{"compound": "hydroxylated monoclinic HfO2 (001) facet with 7.6 μ-OH groups per nm²", "system": "C atom (bonded to 3 F and C; C-F 1.32 to 1.38 Å, C-C 1.56 Å) of intact adsorbed hexafluoroacetylacetone (enol), surface concentration Γ = 0.95 nm⁻²", "method": "PBEsol ΔSCF on r2SCAN+rVV10 geometries", "remark": "not checked against measurements; at best metastable, as a reacted form is lower", "C 1s binding energy shift relative to gas-phase Hhfac (C bonded to 3 F and C, at 1.32, 1.34, 1.35 and 1.54 Å from its heavy neighbors) [eV]": -0.98}
{"compound": "the reaction CH3CHCH* → CH3CCH* + H* on Ir(100)", "method": "RPBE//rev-vdW-DF2", "remark": "not checked against measurements", "reaction energy E_rxn, non-interacting separate adsorbates [eV]": -0.94}
{"compound": "clean Pd(111)", "system": "C atom (in C2H5; bonded to 3 H and C) of the adsorbed product of the step ZnEt2 → ZnEt* + Et*, surface concentration Γ = 0.95 nm⁻²", "method": "RPBE ΔSCF on r2SCAN+rVV10 geometries", "remark": "not checked against measurements; the product may have lower forms", "C 1s core-level shift vs. C bonded to 3 H and C in gaseous DEZ (adsorbate-free surface work function added) [eV]": -1.41}
{"compound": "4H-CSi", "space_group": "P63mc, no. 186", "system": "complex of an interstitial fluorine atom and substitutional scandium on the silicon site, 4H polytype, charge -1, spin 1/2, on the quasi-cubic site of Si, about C1 symmetry, nucleus: Si with 4 C at 1.87 to 1.91 Å, 1.89 Å from the atom with the most spin", "method": "DD-PBE0 on HSE06 geometries", "remark": "this charge is never the stable one; the isotropic part lacks core polarization", "isotropic HFCC of ²⁹Si [MHz]": 24.1, "A_dip(²⁹Si) (A∥ = A_iso + 2A_dip) [MHz]": 0.62}
{"compound": "β-Si3N4(0001), bare and reconstructed", "system": "one impact of a neutral 25 eV Ar atom, incident along the normal, aimed at a point 0.1 Å from the highest Si atom, on a line that passes 0.10 Å from Si 0.6 Å below the top and 1.66 Å from N at the top, slab at 0 K, at the moment of the greatest force on the projectile", "method": "r2SCAN+rVV10 on r2SCAN geometries", "remark": "not checked against measurements; one trajectory, not a mean", "potential energy relative to the slab at rest and the projectile at infinity [eV]": 14.31}
{"compound": "hexagonal BN", "system": "complex of substitutional beryllium on the boron site and substitutional aluminum on the boron site, experimental lattice constants, q = -1", "method": "DFT (r2SCAN)", "net Bader charge of one nitrogen atom located 0.7 Å from the centre of the defect [e]": -2.30, "net Bader charge of one boron atom located 1.8 Å from the centre of the defect [e]": 2.23, "net Bader charge of one boron atom located 2.2 Å from the centre of the defect [e]": 2.23, "net Bader charge of one nitrogen atom located 2.3 Å from the centre of the defect [e]": -2.26, "net Bader charge of one nitrogen atom located 2.5 Å from the centre of the defect [e]": -2.26, "net Bader charge of one nitrogen atom located 2.6 Å from the centre of the defect [e]": -2.25}
{"compound": "neutral aqueous hydrolysis of SiF3–OSiH3 (a cluster mimicking SiO2) at the Si–O bond", "system": "+6 explicit H2O, pure H2O, associative", "method": "ωB97M-V/SMD//B3LYP-D4", "remark": "this method missed its lab check; the change with temperature is unreliable; rough, as its top isn't a saddle", "Δ‡G at 80 °C (greatest increase from the reactants or any preceding local minimum, counting those off the path) [kJ mol⁻¹]": 35.8, "log10(k_Eyring/s⁻¹) per bond at 80 °C in pure water": 7.6, "Δ‡G at 160 °C (greatest increase from the reactants or any preceding local minimum, counting those off the path) [kJ mol⁻¹]": 49.8, "log10(k_Eyring/s⁻¹) per bond at 160 °C in pure water": 7.0}
{"compound": "elementary step Al(CH3)2I* → Al(CH3)2* + I* on D0₂₃-type ZrAl3(110) with Al termination", "method": "RPBE//rev-vdW-DF2", "activation energy (Ea) relative to the adsorbed reactant state [eV]": 0.05, "apparent activation barrier, referenced to the gas-phase reactant [eV]": -0.50}
{"compound": "a-GaZnO (Ga:Zn = 5:1)", "system": "O atom (bonded to 3 Ga; 2.76 Å from the defect) at an O vacancy holding one H (charge -1; as H on metal; the missing O was bonded to 3 Ga and 1 Zn; nearest metals Ga at 1.6 Å, Ga at 1.7 Å, Ga at 2.3 Å, Zn at 2.6 Å and Ga at 3.4 Å)", "method": "DFT (r2SCAN)", "remark": "such values missed their lab check; a learned potential made the glass; metals trap two of the electrons", "NQCC C_Q for ¹⁷O [MHz]": 6.00, "EFG asymmetry parameter η": 0.15}
{"compound": "Ge(111), with one H on each top Ge atom", "system": "reaction Ge-H* + ZnEt2 → Ge-ZnEt* + C2H6 (ligand exchange on a hydrogen-ended surface), 1.25 nm² cell", "method": "ωB97M-V//r2SCAN+rVV10 with a CCSD(T) cluster correction", "remark": "not checked against measurements", "forward reaction barrier from the adsorbed state [eV]": 1.30, "transition state energy with respect to the isolated reactants [eV]": 0.83, "reverse barrier from the adsorbed products [eV]": 2.34, "Ea,overall incl. desorption (largest energy increase from any state to a later one) [eV]": 1.30}
{"compound": "paraguanajuatite (Bi2Se3)", "system": "interstitial carbon atom", "method": "r2SCAN+rVV10", "net atomic charge of C from Bader analysis, defect charge state +4 [e]": -0.60, "net atomic charge of C from Bader analysis, defect charge state +3 [e]": -0.61, "net atomic charge of C from Bader analysis, defect charge state +2 [e]": -0.88, "net atomic charge of C from Bader analysis, defect charge state +1 [e]": -0.97, "net atomic charge of C from Bader analysis, defect charge state 0 [e]": -1.04, "net atomic charge of C from Bader analysis, defect charge state -2 [e]": -1.13}
{"compound": "wurtzite GaN alloyed with Be and Zr at 25% and 25% of the cation sites, respectively", "system": "zero stress, single Ga24Be12Zr12N48 SQS, homogeneous polarization switching via the nonpolar h-BN-like phase", "method": "DFT (r2SCAN)", "remark": "the same calculation in r2SCAN+rVV10 missed its lab check; real films switch at far lower fields", "theoretical intrinsic coercivity from the steepest slope of the polarization-reversal path, forward [MV/cm]": 23.5, "Ec,int from the path's maximum slope, backward direction [MV/cm]": 20.2}